First-principles data

At the DFT-HSE06 level, F incorporated on the O sublattice neighboring N incorporated on the O sublattice in ferroelectric orthorhombic hafnium oxide (charge -1, spin 1/2, on the O site with 3 Hf at a mean 2.10 Å and the O site with 4 Hf at a mean 2.18 Å, about C1 symmetry, nucleus: Hf with 7 O at 2.06 to 2.20 Å, 3.3 Å from the atom with the most spin) (remark: hardly checked against measurements for such a metal; this charge is never the stable one; the electron may be partly the host's own; the orbital term is left out, and may be large; the isotropic part lacks core polarization) shows a hafnium-177 hyperfine interaction tensor eigenvalue closest to zero of -5.82 MHz, a ¹⁷⁷Hf principal hyperfine coupling constant (middle by magnitude) of -12.0 MHz and a ¹⁷⁷Hf A-tensor eigenvalue of largest magnitude of -12.8 MHz.